Calculated properties

Compound, Functional, W_sep [J/m^2], Shortest interatomic distance across the interface [Å], Dipole potential step across the interface [eV]
KCuO2(110) [Cmcm]/ZrS2(0001) [P-3m1] junction, r2SCAN+rVV10, 0.266, 3.12, -1.35
Y2SiO5(10-1) [C2/c]/InGaO3(10-10) [P63/mmc] junction, r2SCAN+rVV10, 1.21, 1.88, 1.01
CsICl2(01-12) [R-3m]/MoTe2(0001) [P63/mmc] junction, r2SCAN+rVV10, 0.182, 3.57, 0.0676
BaSb2O6(11-20) [P-31m]/BaSnO3(100) [Pm-3m] junction, r2SCAN+rVV10, 1.75, 2.01, 0.841